DFT results

Crystal	Symmetry	System	Functional	Remark	Result
MgZnZr6O2	#225	-	DFT-r2SCAN	-	N(E) within ~0.4 eV of EF 0.897 states/eV per atom; largest normal-mode wavenumber at the simulation cell's Brillouin-zone center 480.7 cm^-1
SnPb5Si2	#82	-	DFT-r2SCAN	-	N(E) within ~0.4 eV of EF 0.167 states/eV per atom
NbSnSe2	#187	-	N12	-	N(E) within ~0.4 eV of EF 0.432 states/eV per atom
WO2	#139	-	DFT-HSE06	-	N(E) within ~0.4 eV of EF 0.769 states/eV per atom
NiSi2	Fm-3m	-	MS0	-	N(E) within ~0.4 eV of EF 0.273 states/eV per atom
Ir10CoNi	#139	-	HISS	doubtful: the cell isn't fully relaxed	N(E) within ~0.4 eV of EF 0.565 states/eV per atom; spin polarization ratio near the Fermi energy 1.54 %; largest on-site spin moment 2.374 μB; E_mix (ref. Ir5Ni and Ir5Co, both P4/mmm) -22.84 meV/atom
Ta5Nb3AlGaGe2	#1	-	DFT-r2SCAN	-	N(E) within ~0.4 eV of EF 0.594 states/eV per atom; largest normal-mode wavenumber at the simulation cell's Brillouin-zone center 413.2 cm^-1; E_mix (ref. Ta8AlGaGe2 and Nb8AlGaGe2, both P422) -0.989 meV/atom
Cr4AlInB4	#12	-	OFR2	-	N(E) within ~0.4 eV of EF 0.654 states/eV per atom; E_mix (ref. Cr2AlB2 and Cr2InB2, both Cmmm) 34.78 meV/atom
NbO2	C2/m	-	DFT (LDA)	-	N(E) within ~0.4 eV of EF 0.376 states/eV per atom
TaZr3Ti2N6	#164	-	DFT-PBEsol	-	N(E) within ~0.4 eV of EF 0.380 states/eV per atom; Voigt–Reuss–Hill shear modulus 167.9 GPa; Young's modulus E in the Hill approximation 421.6 GPa; C11 492.6 GPa; C12 152.4 GPa; C13 207.8 GPa
BaYAg4	#12	-	DFT (LDA)	-	N(E) within ~0.4 eV of EF 0.603 states/eV per atom
HfTi2N2	C2/m	-	DFT-HSE06	-	N(E) within ~0.4 eV of EF 0.293 states/eV per atom
V6Mn4CoPd	#139	-	optB88-vdW	-	N(E) within ~0.4 eV of EF 1.125 states/eV per atom; spin polarization ratio near the Fermi energy 20.09 %; largest on-site spin moment 1.185 μB
GaAl2N2P	#8	-	HSE12s	-	N(E) within ~0.4 eV of EF 0.042 states/eV per atom
SrTaP2O8	#12	-2% biaxial strain in the (001) plane	DFT-r2SCAN	-	N(E) within ~0.4 eV of EF 0.282 states/eV per atom; E_strain 3.538 meV/atom; avg. in-plane stress (+ = tension) -2.186 GPa
rock-salt HfC	Fm-3m	-	vdW-DF-cx	-	N(E) within ~0.4 eV of EF 0.143 states/eV per atom
Ti6Nb2VZn3	#65	-	DFT-r2SCAN	-	N(E) within ~0.4 eV of EF 1.258 states/eV per atom
Ba5In	#123	-	DFT-PBEsol	-	N(E) within ~0.4 eV of EF 1.417 states/eV per atom; largest normal-mode wavenumber at the simulation cell's Brillouin-zone center 98.27 cm^-1
MgHgIrCu3	#160	-	r2SCAN+rVV10	-	N(E) within ~0.4 eV of EF 0.402 states/eV per atom; E_mix (ref. Mg2IrCu3 and Hg2IrCu3, both R-3m) -33.62 meV/atom
In2Ge2ScGaTe6	#5	-	TM	-	N(E) within ~0.4 eV of EF 0.311 states/eV per atom
W2TiMoSe8	Pmm2	+1.5% shear strain between [010] and [100]	DFT-HSE06	-	N(E) within ~0.4 eV of EF 0.204 states/eV per atom
Pd9InSn2	#164	-	optPBE-vdW	-	N(E) within ~0.4 eV of EF 0.654 states/eV per atom; largest normal-mode wavenumber at the simulation cell's Brillouin-zone center 187.2 cm^-1; E_mix (ref. Pd3Sn and Pd3In, both Pm-3m) 0.935 meV/atom
CuCN2	P21/c	-	rVV10	-	N(E) within ~0.4 eV of EF 0.434 states/eV per atom; Voigt–Reuss–Hill shear modulus 31.06 GPa; Young's modulus E in the Hill approximation 83.42 GPa; largest normal-mode wavenumber at the simulation cell's Brillouin-zone center 1909 cm^-1; ν (Hill average) 0.343; speed of sound (longitudinal, polycrystalline) 5.663 km/s
Th4Si3GeSe4	C2/m	-	HISS	-	N(E) within ~0.4 eV of EF 0.111 states/eV per atom
BaZn2AlGe	#42	-	DFT-HSE06	-	N(E) within ~0.4 eV of EF 0.251 states/eV per atom
AlIn3Te8	#8	-	r2SCAN+D3(BJ)	-	N(E) within ~0.4 eV of EF 0.170 states/eV per atom
Ti2NbIr9	#164	-	DFT-PBEsol	-	N(E) within ~0.4 eV of EF 0.582 states/eV per atom; Voigt–Reuss–Hill shear modulus 200.5 GPa; Young's modulus E in the Hill approximation 501.7 GPa; largest normal-mode wavenumber at the simulation cell's Brillouin-zone center 261.6 cm^-1; E_mix (ref. TiIr3 and NbIr3, both Pm-3m) -8.715 meV/atom; ν (Hill average) 0.251
Zr4AgAu3Zn4	Imm2	-	DFT-PBEsol	-	N(E) within ~0.4 eV of EF 0.552 states/eV per atom; Voigt–Reuss–Hill shear modulus 55.57 GPa; Young's modulus E in the Hill approximation 146.3 GPa; largest normal-mode wavenumber at the simulation cell's Brillouin-zone center 231.4 cm^-1; E_mix (ref. ZrAgZn and ZrAuZn, both P-6m2) -0.953 meV/atom; ν (Hill average) 0.316
CaCd3O4	Pm-3m	-	vdW-DF	-	N(E) within ~0.4 eV of EF 0.224 states/eV per atom; E_mix (ref. CaO and CdO, both Fm-3m) -16.5 meV/atom
LaC	I4/mmm	-	HSE03	doubtful: the average over energy may be far from the value at the Fermi level itself, and can even change the other way	N(E) within ~0.4 eV of EF 0.322 states/eV per atom
Ta3P5	#63	+3% biaxial strain in the (010) plane	DFT-PBEsol	doubtful: it relaxed to a cell whose proportions differ from the given one's by over 8%	N(E) within ~0.4 eV of EF 0.438 states/eV per atom; E_strain 18.73 meV/atom; avg. in-plane stress (+ = tension) 5.581 GPa
Co4Mn3Fe	#229	-	DFT-PBEsol	-	N(E) within ~0.4 eV of EF 0.796 states/eV per atom; spin polarization ratio near the Fermi energy 57.64 %; Voigt–Reuss–Hill shear modulus 114.4 GPa; Young's modulus E in the Hill approximation 293.0 GPa; largest normal-mode wavenumber at the simulation cell's Brillouin-zone center 321.4 cm^-1; largest on-site spin moment 2.845 μB